DFT results

r²SCAN predicts that NaCa4B3N6 (Im-3m) has a computed bandgap of 2.58 eV.
r²SCAN predicts that the (010) surface of FeB (Cmcm) has a specific surface energy of 2.42 J/m².
the study of adsorption in HSE06+D4 (starting from r²SCAN's structures) gives a Li3Ni2In3(0001) slab (R3m, #160) a HSE06-D4 E_ad of H of -0.97 eV, an E_ads of CO (HSE06+D4) of -2.13 eV and an E_ads(H) − E_ads(CO) (HSE06+D4) of 1.16 eV.
r²SCAN with the RPA's correction predicts that fcc Ir (Fm-3m) has a mean formation energy of a set of vacancies (RPA-corrected) of 1.92 eV.